Calculated properties

LiMnS2 in C2/m, monoclinic, u: 4.0, kelvin: 600 by PBEsol+DMFT at 600 K with U = 4 eV, paramagnetic → DMFT-calculated electronic gap of the paramagnet 0.5 eV, largest long-time local moment (z component, paramagnetic DMFT) 4.0 Bohr magnetons, largest equal-time local moment along one axis in DMFT 4.06 Bohr magnetons